Simulation summary

1. AuLa2Ge [Fm-3m]: WC electronic density of states near the Fermi level (within about 0.2 eV) 1.191 states/eV per atom, average Fermi velocity 2.269 10⁵ m/s